{"formula": "monoclinic LaAgSn2Te4", "sg": "P2/m", "xc": "r²SCAN+rVV10", "elastic stiffness C46 [GPa]": 12.4}
{"formula": "orthorhombic CuGeO3", "sg": "Pmma", "xc": "r²SCAN+rVV10", "elastic stiffness C44 [GPa]": 33.9, "elastic stiffness C55 [GPa]": 28.7, "elastic stiffness C66 [GPa]": 37.9}
{"formula": "hexagonal Cs3Ba4(CO3)3F5", "sg": "P63mc", "xc": "r2SCAN", "elastic stiffness C11 [GPa]": 65.8, "elastic stiffness C12 [GPa]": 26.6, "elastic stiffness C13 [GPa]": 29.1, "elastic stiffness C33 [GPa]": 85.2, "elastic stiffness C44 [GPa]": 19.2}
{"formula": "monoclinic NiSeO4·H2O", "sg": "C2/c", "xc": "r²SCAN+U", "elastic stiffness C44 [GPa]": 30.7, "elastic stiffness C55 [GPa]": 41.1, "elastic stiffness C66 [GPa]": 20.2, "elastic stiffness C15 [GPa]": 24.9, "elastic stiffness C25 [GPa]": 9.7, "elastic stiffness C35 [GPa]": 11.4}
{"formula": "C26H20Mn2N4O12P2", "sg": "P-1", "xc": "r²SCAN+rVV10", "elastic stiffness C24 [GPa]": 1.6, "elastic stiffness C25 [GPa]": -2.4, "elastic stiffness C26 [GPa]": -1.7, "elastic stiffness C34 [GPa]": -0.3, "elastic stiffness C35 [GPa]": -7.4, "elastic stiffness C36 [GPa]": 2.0}
{"formula": "monoclinic Li(H2SeO3)(HSeO3)", "sg": "Pc", "xc": "r2SCAN", "elastic stiffness C44 [GPa]": 31.1, "elastic stiffness C55 [GPa]": 18.3, "elastic stiffness C66 [GPa]": 18.5, "elastic stiffness C15 [GPa]": 2.5, "elastic stiffness C25 [GPa]": 3.7, "elastic stiffness C35 [GPa]": -0.1}
{"formula": "Cu2InGaTe4", "sg": "I-4", "xc": "r²SCAN+rVV10", "elastic stiffness C11 [GPa]": 75.4, "elastic stiffness C12 [GPa]": 44.7, "elastic stiffness C13 [GPa]": 44.4, "elastic stiffness C33 [GPa]": 75.0, "elastic stiffness C44 [GPa]": 33.1, "elastic stiffness C66 [GPa]": 33.6}
{"formula": "monoclinic Cu2Au8Al", "sg": "C2/m", "xc": "r2SCAN", "elastic stiffness C44 [GPa]": 29.4, "elastic stiffness C55 [GPa]": 13.1, "elastic stiffness C66 [GPa]": 40.2, "elastic stiffness C15 [GPa]": -8.7, "elastic stiffness C25 [GPa]": 10.1, "elastic stiffness C35 [GPa]": 1.1}
{"formula": "C15H7FO2", "sg": "P-1", "xc": "r²SCAN+rVV10", "elastic stiffness C11 [GPa]": 17.5, "elastic stiffness C12 [GPa]": 8.1, "elastic stiffness C13 [GPa]": 8.6, "elastic stiffness C22 [GPa]": 26.9, "elastic stiffness C23 [GPa]": 8.6, "elastic stiffness C33 [GPa]": 34.7}
{"formula": "Ti5Ta2Nb2", "sg": "P-1", "xc": "r2SCAN", "elastic stiffness C44 [GPa]": 38.8, "elastic stiffness C55 [GPa]": 29.0, "elastic stiffness C66 [GPa]": 34.8, "elastic stiffness C14 [GPa]": -5.1, "elastic stiffness C15 [GPa]": -4.4, "elastic stiffness C16 [GPa]": 2.8}
{"formula": "monoclinic ZrTi4Mn", "sg": "C2/m", "xc": "r2SCAN", "elastic stiffness C44 [GPa]": 53.9, "elastic stiffness C55 [GPa]": 60.2, "elastic stiffness C66 [GPa]": 67.1, "elastic stiffness C15 [GPa]": 7.5, "elastic stiffness C25 [GPa]": -9.2, "elastic stiffness C35 [GPa]": -3.6}
{"formula": "monoclinic Cs2PuO2Cl4", "sg": "C2/m", "xc": "r²SCAN+rVV10", "elastic stiffness C11 [GPa]": 30.4, "elastic stiffness C12 [GPa]": 12.3, "elastic stiffness C13 [GPa]": 12.3, "elastic stiffness C22 [GPa]": 29.0, "elastic stiffness C23 [GPa]": 14.7, "elastic stiffness C33 [GPa]": 28.4}
{"formula": "orthorhombic Ge2AsTe3", "sg": "Immm", "xc": "r²SCAN+rVV10", "elastic stiffness C44 [GPa]": 9.5, "elastic stiffness C55 [GPa]": 39.8, "elastic stiffness C66 [GPa]": 14.2}
{"formula": "triclinic C8H5N5", "sg": "P-1", "xc": "r²SCAN+rVV10", "elastic stiffness C45 [GPa]": 2.1, "elastic stiffness C46 [GPa]": -1.9, "elastic stiffness C56 [GPa]": -0.5}
{"formula": "triclinic NaTbSi2O6", "sg": "P-1", "xc": "r2SCAN", "elastic stiffness C24 [GPa]": 6.2, "elastic stiffness C25 [GPa]": -8.8, "elastic stiffness C26 [GPa]": -5.7, "elastic stiffness C34 [GPa]": -7.9, "elastic stiffness C35 [GPa]": 11.0, "elastic stiffness C36 [GPa]": 8.3}
{"formula": "triclinic LiGeTe2", "sg": "P-1", "xc": "r²SCAN+rVV10", "elastic stiffness C11 [GPa]": 39.8, "elastic stiffness C12 [GPa]": 9.6, "elastic stiffness C13 [GPa]": 11.3, "elastic stiffness C22 [GPa]": 37.4, "elastic stiffness C23 [GPa]": 19.0, "elastic stiffness C33 [GPa]": 49.4}